r2SCAN+U gives K2CoFeO4 (I-4) a density of 3.51 g/cm³ and an energy above competing phases of 7 meV/atom.
r2SCAN gives Ca5Cu2N6 (No. 139) a density of 3.49 g/cm³, a cohesive energy of 4.24 eV/atom and a states at Fermi level of 0.43 per eV per atom.
PBE predicts that ScFe2P2 (No. 139) has a density of 5.64 g/cm³, an energy above competing phases of -37 meV/atom, a cohesive energy of 5.17 eV/atom and a states at Fermi level of 0.52 per eV per atom.
r2SCAN predicts that Sc5NiSi2 (No. 40) has a density of 3.66 g/cm³, a cohesive energy of 4.87 eV/atom and a states at Fermi level of 0.79 per eV per atom.
r2SCAN gives KAgFe2Te4 (No. 3) a density of 4.81 g/cm³, an energy above competing phases of 44 meV/atom and a cohesive energy of 3.09 eV/atom.
r2SCAN+rVV10 gives CsAlS2 (C2/c) a density of 3.09 g/cm³ and a cohesive energy of 4.23 eV/atom.
r2SCAN+rVV10 predicts that NiGa2S4 (P-3m1) has a density of 3.99 g/cm³ and an energy above competing phases of -21 meV/atom.
r2SCAN+rVV10 gives USbP (No. 129) a density of 9.28 g/cm³, an energy above competing phases of 72 meV/atom, a cohesive energy of 4.90 eV/atom and a states at Fermi level of 0.30 per eV per atom.